ordered W0.25Mo0.75Te2 (space group No. 25) (+0.8% biaxial strain in the (010) plane) was studied in rev-vdW-DF2, where its length of lattice vector a equals 3.563 Å, its cell length b equals 14.01 Å, its lattice parameter c equals 6.173 Å, its D_calc equals 8.041 g cm⁻³, its mean nearest-neighbour (NN) spacing equals 2.737 Å and its shortest Te–neighbor distance in the first coordination shell equals 2.737 Å. TiZrHf2N4 (space group No. 8) (-0.8% biaxial strain in the (001) plane) was studied in GGA-PBE, where its length of lattice vector a equals 10.44 Å, its cell length b equals 3.156 Å, its lattice parameter c equals 5.549 Å, its D_calc equals 10.19 g cm⁻³, its mean nearest-neighbour (NN) spacing equals 2.214 Å and its shortest Zr–neighbor distance in the first coordination shell equals 2.241 Å. A15 vanadium-gallium (spins ferromagnetic) was studied in GGA-PBE, where its length of lattice vector a equals 4.798 Å, its D_calc equals 6.691 g cm⁻³ and its mean nearest-neighbour (NN) spacing equals 2.470 Å. Experiment gives V3Ga (Pm-3n) a = 4.826 Å and a density of 6.64 g/cm³ (x-ray lattice parameters). Fe5Pt2Ni3 (space group P4/mmm) (-0.5% biaxial strain in the (001) plane) was studied in GGA-PBEsol, where its length of lattice vector a equals 2.579 Å, its lattice parameter c equals 17.84 Å, its D_calc equals 11.84 g cm⁻³, its mean nearest-neighbour (NN) spacing equals 2.512 Å, its shortest Pt–neighbor distance in the first coordination shell equals 2.579 Å and its distance from platinum to the furthest atom in its first coordination sphere equals 2.656 Å. Pd3CoSe2Te2 (space group P3m1) (+1.2% biaxial strain in the (0001) plane) was studied in GGA-PBE, where its length of lattice vector a equals 4.024 Å, its lattice parameter c equals 11.18 Å, its D_calc equals 8.380 g cm⁻³, its mean nearest-neighbour (NN) spacing equals 2.662 Å, its shortest Se–neighbor distance in the first coordination shell equals 2.562 Å and its distance from selenium to the furthest atom in its first coordination sphere equals 2.809 Å. Bi3Ga2In (space group No. 119) (+2% biaxial strain in the (001) plane) was studied in GGA-PBE, where its length of lattice vector a equals 4.745 Å, its lattice parameter c equals 19.37 Å, its D_calc equals 6.710 g cm⁻³, its mean nearest-neighbour (NN) spacing equals 2.850 Å, its shortest In–neighbor distance in the first coordination shell equals 2.951 Å and its distance from indium to the furthest atom in its first coordination sphere equals 2.951 Å. CoYEu2 (space group No. 62) was studied in PBE+U, where its length of lattice vector a equals 7.425 Å, its cell length b equals 9.937 Å and its lattice parameter c equals 6.649 Å. Within GGA-PBEsol, Nb2Zr3O10 (space group No. 12) is found to have a length of lattice vector a of 11.78 Å, a cell length b of 3.558 Å, a lattice parameter c of 8.682 Å, a D_calc of 6.506 g cm⁻³, a mean nearest-neighbour (NN) spacing of 2.152 Å and an angle between the a and c axes of the conventional cell of 119.7 degrees.